Compound	Symmetry	System	Method	Remark	Result
otherwise H-passivated Si(001)-(2×1) surface	-	band of the Si-Cl stretch of Cl bonded to Si (mixed with the motion of the slab's own bonds; 2 modes per cell) at the reacting site after the step SiH2Cl2(g) → SiH2Cl* + Cl* (at the two atoms of one dimer (bare Si and bare Si)), cell covering 2.4 square nanometres	rev-vdW-DF2	the product may have lower forms	harmonic vibrational frequency (intensity-weighted average) 515 cm⁻¹
bare Ru(0001)	-	band of the symmetric Ru-O stretch of OH bonded to three Ru (mixed with the skeletal bend at Ru bonded to O and 9 Ru; one mode per cell) at the reacting site after the step H2O → OH* + H* (H2O dissociates at a bond to H), 1.0 nm² cell	r2SCAN+rVV10	such values missed their lab check in r2SCAN+rVV10; the product may have lower forms	ν̃_harm 444 cm⁻¹; harmonic frequency with H replaced by D 432 cm⁻¹
a-SiO2 terminated by OH at an areal density of 4.1 nm⁻²	-	band of the Si-O stretch of OH bonded to Si (mixed with the motion of the slab's own bonds; one mode per cell) at the reacting site after the step O-H* + SiPh(OMe)3 → O-SiPh(OMe)2* + MeOH, cell covering 1.5 square nanometres	PBEsol	such values missed their lab check in r2SCAN+rVV10; one small patch, and a learned potential made the glass; the product may have lower forms	ν̃_harm 951 cm⁻¹
monoclinic hafnium oxide	P2_1/c	nitrogen–aluminum complex (N_O–Al_Hf), charge +3, at a 3-fold site of O, C1 symmetry, local vibrational mode: the 2nd highest of 2, an asymmetric O-N-O stretch	RPBE at r2SCAN's lattice	its lab check passed, but had no case like this	ν_harm 938 cm⁻¹
clean Si0.5Ge0.5(001)-2×1	-	band of the symmetric As-H stretch of AsH2 bonded to Si (one mode per cell) at the reacting site after the step AsH3(g) → AsH2* + H* (at the two atoms of one dimer (bare Si and bare Si)), cell covering 2.5 square nanometres	r2SCAN+rVV10	the product may have lower forms	ν̃_harm 2122 cm⁻¹; anharmonic wavenumber estimated from a Morse potential 2040 cm⁻¹; harmonic frequency with H replaced by D 1511 cm⁻¹
AlN(10-10) slab with a single H adsorbed on every top-layer N and a single NH2 on every top-layer Al	-	band of the N-H stretch of hydrogen-bonded NH2 bonded to Al (one mode per cell) at the reacting site after the step N-H* + SiMe3(NMe2) → N-SiMe3* + HNMe2, cell covering 0.9 square nanometres	r2SCAN+rVV10	the product may have lower forms	ν̃_harm 3439 cm⁻¹; harmonic frequency with H replaced by D 2496 cm⁻¹
hydroxylated α-Al2O3(0001), with 15.3 bridging OH per nm²	-	band of the bend of OH bonded to two Al and Hf (mixed with the bend of OH bonded to two Al; the 2nd highest in wavenumber of 3 such; 2 modes per cell) at the reacting site after the step O-H* + Hf(OMe)4 → O-Hf(OMe)3* + MeOH, 1.4 nm² cell	PBEsol	such values missed their lab check in r2SCAN+rVV10; the product may have lower forms	harmonic vibrational frequency (intensity-weighted average) 889 cm⁻¹
β-Si3N4(0001) with NH2 and NH coverages of 6.0 and 6.0 nm⁻²	-	band of the symmetric N-H stretch of NH2 bonded to Si (one mode per cell) at the reacting site after the step N-H* + MoF6 → N-MoF5* + HF, cell covering 1.5 square nanometres	r2SCAN+rVV10	such values missed their lab check in r2SCAN+rVV10; the product may have lower forms	ν̃_harm 3505 cm⁻¹; anharmonic wavenumber estimated from a Morse potential 3348 cm⁻¹; harmonic frequency with H replaced by D 2535 cm⁻¹
otherwise H-covered Ge(110)	-	band of the Ge-S stretch of SH bonded to Ge (one mode per cell) at the reacting site after the step H2S(g) → SH* + H* (at two bonded surface atoms (bare Ge and bare Ge)), 1.4 nm² cell	PBEsol	the product may have lower forms	ν̃_harm 361 cm⁻¹
4H-silicon carbide	-	nitrogen–nitrogen complex (N_i–N_i), 4H polytype, charge 0, C1 symmetry, local vibrational mode: the 2nd highest of 5 found about its light atoms, shared by the defect's N and N	RPBE at r2SCAN's lattice	-	ν_harm 1228 cm⁻¹
gaseous SnOI	-	name: iodooxotin	ωB97X-D3(BJ)	-	harmonic wavenumber of normal mode 1 of 3 in order of increasing frequency 97 cm⁻¹; harmonic wavenumber of normal mode 2 of 3 in order of increasing frequency 216 cm⁻¹; harmonic wavenumber of normal mode 3 of 3 in order of increasing frequency 576 cm⁻¹
zinc-blende GaAs	F-43m	Si on As's site next to Si on Ga's site, charge 0, C3v symmetry, local vibrational mode: the highest of 4, shared by the defect's Si and Si	HSE06 at r2SCAN's lattice	-	harmonic vibrational frequency (64-site supercell, single k-point) 467 cm⁻¹
gallium nitride	-	hydrogen–iron complex (H_i–Fe_Ga), charge 0, Cs symmetry, local vibrational mode: the highest of 4, mainly a stretch of N-H	RPBE at r2SCAN's lattice	-	ν_harm 3118 cm⁻¹
zinc-blende AlAs	F-43m	O on As's site next to Si on Al's site, charge +1, C3v symmetry, local vibrational mode: the 3rd highest of 5, in a phonon gap	HSE06 at r2SCAN's lattice	its lab check passed, but had no case like this	harmonic vibrational frequency (64-site supercell, single k-point) 269 cm⁻¹
hydroxylated bixbyite In2O3(111), with 3.4 bridging OH per nm²	-	band of the bend of OH bonded to two In (one mode per cell) at the reacting site before the step O-H* + MoO2Cl2 → O-MoO2Cl* + HCl, 1.8 nm² cell	PBEsol	such values missed their lab check in r2SCAN+rVV10	ν̃_harm 750 cm⁻¹
gaseous SbH2I⁺	-	doublet, cation of: dihydridoiodoantimony	ωB97X-D3(BJ)	-	harmonic wavenumber of normal mode 1 of 6 in order of increasing frequency 254 cm⁻¹; harmonic wavenumber of normal mode 2 of 6 in order of increasing frequency 491 cm⁻¹; harmonic wavenumber of normal mode 3 of 6 in order of increasing frequency 499 cm⁻¹; harmonic wavenumber of normal mode 4 of 6 in order of increasing frequency 772 cm⁻¹; harmonic wavenumber of normal mode 5 of 6 in order of increasing frequency 2064 cm⁻¹; harmonic wavenumber of normal mode 6 of 6 in order of increasing frequency 2098 cm⁻¹
a-Ta2O5 terminated by OH at an areal density of 4.7 nm⁻²	-	band of the O-H stretch of hydrogen-bonded OH bonded to Ta (one mode per cell), cell covering 1.3 square nanometres	r2SCAN+rVV10	such values missed their lab check in r2SCAN+rVV10; one small patch, and a learned potential made the glass	ν̃_harm 3485 cm⁻¹; harmonic frequency with H replaced by D 2539 cm⁻¹
anatase (titanium dioxide)	-	nitrogen incorporated on the oxygen sublattice (N_O), charge -1, C2v symmetry, local vibrational mode: the only one	PBEsol at r2SCAN's lattice	its lab check passed, but had no case like this; may lie within the host's longitudinal optical band	ν_harm 885 cm⁻¹
cubic boron arsenide	F-43m	hydrogen–hydrogen complex (H_i–H_i), charge 0, C3v symmetry, local vibrational mode: the 2nd highest of 6, mainly a stretch of As-H	PBEsol at r2SCAN's lattice	the cell may be too small	harmonic vibrational frequency (64-site supercell, single k-point) 1987 cm⁻¹
hydroxylated MgO(111), with 13.1 bridging OH per nm²	-	gain peak (mostly the symmetric C-H stretch of CH3 bonded to Si) in the infrared difference spectrum (after less before, reacting groups only, field normal to the surface, 20 cm-1 line width) of the step O-H* + SiMe3(NMe2) → O-SiMe3* + HNMe2, cell covering 0.9 square nanometres	r2SCAN+rVV10	such values missed their lab check in r2SCAN+rVV10; the product may have lower forms	ν̃_harm 2996 cm⁻¹
gaseous TaHF2	-	name: difluorohydridotantalum	ωB97X-D3(BJ)	a ground state's spin is unsure	harmonic wavenumber of normal mode 1 of 6 in order of increasing frequency 142 cm⁻¹; harmonic wavenumber of normal mode 2 of 6 in order of increasing frequency 199 cm⁻¹; harmonic wavenumber of normal mode 3 of 6 in order of increasing frequency 559 cm⁻¹; harmonic wavenumber of normal mode 4 of 6 in order of increasing frequency 679 cm⁻¹; harmonic wavenumber of normal mode 5 of 6 in order of increasing frequency 680 cm⁻¹; harmonic wavenumber of normal mode 6 of 6 in order of increasing frequency 1904 cm⁻¹
gaseous HfOCl2⁻	-	doublet, anion of: dichlorooxohafnium	ωB97X-D3(BJ)	-	harmonic wavenumber of normal mode 1 of 6 in order of increasing frequency 60 cm⁻¹; harmonic wavenumber of normal mode 2 of 6 in order of increasing frequency 98 cm⁻¹; harmonic wavenumber of normal mode 3 of 6 in order of increasing frequency 182 cm⁻¹; harmonic wavenumber of normal mode 4 of 6 in order of increasing frequency 304 cm⁻¹; harmonic wavenumber of normal mode 5 of 6 in order of increasing frequency 321 cm⁻¹; harmonic wavenumber of normal mode 6 of 6 in order of increasing frequency 895 cm⁻¹
gaseous PF3	-	name: phosphorus trifluoride	ωB97X-D3(BJ)	-	harmonic wavenumber of normal mode 1 of 6 in order of increasing frequency 342 cm⁻¹; harmonic wavenumber of normal mode 2 of 6 in order of increasing frequency 344 cm⁻¹; harmonic wavenumber of normal mode 3 of 6 in order of increasing frequency 482 cm⁻¹; harmonic wavenumber of normal mode 4 of 6 in order of increasing frequency 866 cm⁻¹; harmonic wavenumber of normal mode 5 of 6 in order of increasing frequency 866 cm⁻¹; harmonic wavenumber of normal mode 6 of 6 in order of increasing frequency 902 cm⁻¹
hydroxylated monoclinic ZrO2(-111), with 4.5 bridging OH per nm²	-	band of the O-H stretch of OH bonded to two Zr (the higher in wavenumber of 2 such; one mode per cell) at the reacting site after the step O-H* + HfCl4 → O-HfCl3* + HCl, 1.3 nm² cell	PBEsol	such values missed their lab check in r2SCAN+rVV10; the product may have lower forms	ν̃_harm 3651 cm⁻¹